Task: estimate the DFT (PBE) result for B substituting for C in Mo2GaC MAX phase in P63/mmc (under -0.75% of biaxial strain in the (0001) plane (on the ordered crystal's own axes), 25% B).
Answer: average DOS within approximately ±0.4 eV of the Fermi level 0.565 states/eV per atom

Task: estimate the DFT-LDA result for AuIn2Sn2 in Fmm2 (remark: doubtful).
Answer: average DOS within approximately ±0.4 eV of the Fermi level 0.470 states/eV per atom

Task: estimate the DFT (PBE) result for Bi substituting for Nb in HfNbCN in R3m (1 in 7).
Answer: average DOS within approximately ±0.4 eV of the Fermi level 0.305 states/eV per atom

Q: What does DFT (PBEsol) give for a neutral Ti vacancy (3-fold site) in Ti3Ta3Al2C4 in P-3m1 (48-atom cell)?
A: The average DOS within approximately ±0.4 eV of the Fermi level is 0.359 states/eV per atom.

Task: estimate the DFT-LDA result for N substituting for O (site 4 of 4) in Ru3IrO8 in P2/m (6.25% N).
Answer: average DOS within approximately ±0.4 eV of the Fermi level 0.569 states/eV per atom

Q: What does DFT (PBE) give for Mo substituting for Fe in bcc Fe in Im-3m (1 in 32) (remark: doubtful)?
A: The average DOS within approximately ±0.4 eV of the Fermi level is 0.878 states/eV per atom, the spin polarization around the Fermi energy is 23.88 %, the net spin magnetisation per cell is 64.84 μB and the largest local spin magnetic moment μ_spin is 2.316 μB.

Q: What does MS2 give for Pb substituting for Ti in TiNb2CN2 in P-3m1 (1 in 4)?
A: The average DOS within approximately ±0.4 eV of the Fermi level is 0.393 states/eV per atom.

Q: What does DFT-LDA give for ZrSeTe in P-3m1?
A: The average DOS within approximately ±0.4 eV of the Fermi level is 0.265 states/eV per atom.

Q: What does r²SCAN+D3(BJ) give for a neutral La antisite on the Pd site in LaPd2Ge2 in I4/mmm (25-atom cell)?
A: The average DOS within approximately ±0.4 eV of the Fermi level is 0.430 states/eV per atom.

Task: estimate the rev-vdW-DF2 result for As substituting for Se (site 2 of 3) in TaMoSSe3 in P3m1 (under +1% of biaxial strain in the (0001) plane, 16.7% As).
Answer: average DOS within approximately ±0.4 eV of the Fermi level 0.496 states/eV per atom

Q: What does DFT (PBEsol) give for Ca substituting for La in rock-salt lanthanum monophosphide (1 in 16) (remark: doubtful)?
A: The average DOS within approximately ±0.4 eV of the Fermi level is 0.240 states/eV per atom.

Task: estimate the PBE+D3(BJ) result for CuPt-ordered Ga2AsSb in R3m (remark: doubtful).
Answer: average DOS within approximately ±0.4 eV of the Fermi level 0.043 states/eV per atom

Q: What does r2SCAN meta-GGA give for Ti2Ni2GeSi in P2_1/m (remark: doubtful: the average over energy may be far from the value at the Fermi level itself, and can even change the other way)?
A: The average DOS within approximately ±0.4 eV of the Fermi level is 0.489 states/eV per atom.

Task: estimate the DFT (PBEsol) result for a neutral vacancy on the C sublattice (site 4 of 4) in GeSi9C4 in Cm (42-atom cell).
Answer: average DOS within approximately ±0.4 eV of the Fermi level 0.163 states/eV per atom

Q: What does r2SCAN meta-GGA give for As substituting for Te (site 2 of 5) in a sheet of Mo4S3Te5 (20% As)?
A: The average DOS within approximately ±0.4 eV of the Fermi level is 0.402 states/eV per atom.

Task: estimate the DFT (PBEsol) result for Pt3Au in Pm-3m.
Answer: average DOS within approximately ±0.4 eV of the Fermi level 1.052 states/eV per atom, G_VRH 65.04 GPa, Hill-averaged Young's modulus 180.1 GPa, Poisson's ratio (Voigt–Reuss–Hill average) 0.385, longitudinal wave velocity of the polycrystalline aggregate 4.062 km s⁻¹ and polycrystalline transverse sound velocity 1.758 km s⁻¹